{"compound": "rhombohedral SiCl3", "space_group": "R-3", "system": "+1.5% [1-100]/[11-20] shear strain", "method": "rev-vdW-DF2", "ΔE vs. the undeformed cell [meV/atom]": 0.141, "τ_shear [GPa]": 0.110}